Calculated properties

At the transition-state theory on r²SCAN+rVV10 level, the etch step (*O)SiF3 + HF(g) + HF(g) → *OH + HF(g) + SiF4(g) (HF breaking the last Si-O back bond, with a second HF as the proton's relay; once the site has reacted with 2 HF; the site also has a dative bond to *NH2) on Si<sub>2</sub>N<sub>2</sub>O (amorphous, surface groups per nm²: 1.7 NH<sub>2</sub>, 3.4 OH, 3.4 NH) (the Si atom with initial neighbours F 1.64 Å, F 1.64 Å, F 1.67 Å, N 1.75 Å, O 1.77 Å, cleaving its 1.77 Å bond, 1.18 nm² slab cell) (remark: this method missed its lab check on barriers; a higher saddle may lie on the way; a proton is already shared or passed in the adsorbed state; its edge-sharing tetrahedra may be unusually reactive; one patch of a glass that a learned potential made; one site of one small amorphous model; other bonds change too; the reference surface relaxed to a lower form; the relay never takes the proton; the surface is metastable, as it has a lower form) shows a log10 of the rate constant of crossing the barrier in s⁻¹ (from the adsorbed state, 25 °C) of -16.3, a log10 of the rate constant of crossing the barrier in s⁻¹ (from the adsorbed state, 250 °C) of -3.6 and a log10 of the rate constant of crossing the barrier in s⁻¹ (from the adsorbed state, 600 °C) of 3.2.